DFT results

GAM run on orthorhombic BaMg5Pt2 (Immm) (remark: doubtful: it includes the strain energy of another functional's geometry) finished: enthalpy of formation = -0.22 eV/atom
rVV10 run on monoclinic HfTiSe2Te2 (Cm), free-standing 2D crystal, number of layers: 3 finished: DOS near E_F (about ±0.2 eV) = 0.281 states/eV per atom
r2SCAN+D3(BJ) run on rhombohedral Ag2TeI6 (R-3) finished: electron effective mass = 1.55 m₀
BLYP run on orthorhombic Ir5Rh (Amm2), (110) facet, 4.6 Å thick layer (remark: doubtful) finished: DOS near E_F (about ±0.2 eV) = 1.588 states/eV per atom
DFT-PBEsol run on Si2GeSn (P2/m), (100) surface, 6.7 Å film, hydrogen-capped finished: conduction band minimum below the vacuum level = 4.01 eV
DFT-PBEsol run on rhombohedral diindium sulfide (R-3m), thallium at the indium position (3-fold site), 1/16 substitution finished: substitution energy E_sub = 0.14 eV
DFT (r2SCAN) run on tetragonal YPtAg2 (I4/mmm), magnesium at the silver position, 1/18 substitution finished: DOS near E_F (about ±0.4 eV) = 0.298 states/eV per atom
Stillinger-Weber (force field) run on Cd5SSe3Te (R3m), (11-20) surface, 8.6 Å film finished: specific surface energy = 0.73 J/m^2
DFT (LDA) run on AlGeTe3, free-standing 2D crystal finished: conduction band minimum below the vacuum level = 4.42 eV
TASK run on tetragonal Mg5In4Ga (P4/mmm) finished: DOS near E_F (about ±0.4 eV) = 0.309 states/eV per atom
hybrid DFT (HSE06) run on orthorhombic Sr3Bi2O (Cmcm), (110) facet, 11.3 Å thick layer (remark: doubtful: it includes the strain energy of another functional's geometry) finished: specific surface energy = 0.55 J/m^2
B1WC run on trigonal In2GaAl3Sb6 (P3m1), neutral vacancy on the indium sublattice (site 2 of 2), cell size N_atoms = 36 (remark: doubtful) finished: total spin magnetic moment of the cell = 0.000 μB, largest single-site spin moment (m_max) = 0.035 μB
DFT-PBEsol run on L12 VPd3, cadmium at the vanadium position, 1/8 substitution finished: substitution energy E_sub = -0.66 eV
DFT-PBEsol run on tetragonal potassium monouranate (I4/mmm), vanadium at the uranium position, dopant: V, 11.1% finished: total spin magnetic moment of the cell = 1 μB, largest single-site spin moment (m_max) = 0.086 μB
PBEsol+SOC run on SrTl3, (111) surface slab, approx. thickness 8 Å, Ca instead of the outermost Sr (remark: doubtful: the k-mesh, or the interpolation on it, may be too coarse) finished: DOS near E_F (about ±0.2 eV) = 0.637 states/eV per atom
HSE12 run on rhombohedral AcCuF6 (R-3m), (11-20) facet, 10.7 Å thick layer finished: magnetic moment per atom = 0.25 μB/atom
DFT (r2SCAN) run on tetragonal SrAuZn3 (I4mm), (100) facet, 4.3 Å thick layer finished: work function φ = 3.12 eV
r2SCAN+rVV10 run on rhombohedral potassium metatantalate (R-3), (11-20) facet, 5.4 Å thick layer finished: conduction band minimum below the vacuum level = 1.53 eV
OFR2 run on monoclinic BaPtP2 (P2/m), palladium at the platinum position, 1/8 substitution finished: DOS near E_F (about ±0.4 eV) = 0.135 states/eV per atom
r2SCAN+SOC run on orthorhombic IrPTe (Pca2_1), (010) facet, 18.2 Å thick layer (remark: doubtful: it includes the strain energy of another functional's geometry) finished: specific surface energy = 0.81 J/m^2
hybrid DFT (HSE06) run on MgScAu2 (P63/mmc) (remark: doubtful: it includes the strain energy of another functional's geometry) finished: enthalpy of formation = -0.72 eV/atom
HSE06+D3(BJ) run on hexagonal SnZnSe2 (P6_3mc), neutral vacancy on the tin sublattice, cell size N_atoms = 32 finished: calculated maximum bandgap in the neighbourhood of the Fermi energy = 0.866 eV, calculated HOMO-LUMO energy gap ΔE_HL = 0.000 eV
HISS+SOC run on monoclinic ScBi3Se6 (P2_1/m), (010) facet, 6.0 Å thick layer finished: conduction band minimum below the vacuum level = 4.51 eV
DFT (r2SCAN) run on cubic Sc7In (Fm-3m), lutetium at the scandium position (next to 2 In and 10 Sc), 1/28 substitution (remark: doubtful: the average over energy may be far from the value at the Fermi level itself, and can even change the other way) finished: DOS near E_F (about ±0.4 eV) = 1.381 states/eV per atom
DFT-PBEsol run on orthorhombic Ba2Bi2O7 (Imma), arsenic at the bismuth position (site 1 of 2), 1/8 substitution finished: substitution energy E_sub = -0.80 eV
r2SCAN+rVV10 run on orthorhombic CaSnZn2O4 (Pmm2) (remark: doubtful: it includes the strain energy of another functional's geometry) finished: enthalpy of formation = -1.86 eV/atom
DFT-PBEsol run on tetragonal Pt5Zn (P4/mmm) finished: mean atomic volume = 14.7 A^3/atom
DFT-PBEsol run on tetragonal PtAu (P4/mmm) (remark: doubtful: the cell and its end members may not have kept one structure) finished: ΔE_mix vs. Fm-3m Pt and Fm-3m Au = 83.70 meV atom⁻¹
hybrid DFT (HSE06) run on AlB2-type scandium diboride, calcium at the scandium position, 1/8 substitution finished: DOS near E_F (about ±0.4 eV) = 0.219 states/eV per atom
rMS-RPBEl run on tetragonal NbAu2Ag (P4/mmm), (110) facet, 8.1 Å thick layer (remark: doubtful: it includes the strain energy of another functional's geometry) finished: specific surface energy = 1.46 J/m^2
DFT (r2SCAN) run on ZrCoCu4 (F-43m), neutral Co vacancy, 24-atom cell finished: DOS near E_F (about ±0.4 eV) = 0.546 states/eV per atom, electron spin polarization in an energy window around E_F = -18.29 %, largest single-site spin moment (m_max) = 1.740 μB
DFT (r2SCAN) run on monoclinic Ba4Au5Ge3 (Cm), neutral vacancy on the germanium sublattice (next to 3 Au and 1 Ge), cell size N_atoms = 36 finished: mean radial displacement of the defect's first coordination shell (positive outward) = 0.483 Å, maximum change in position of a host atom = 0.911 Å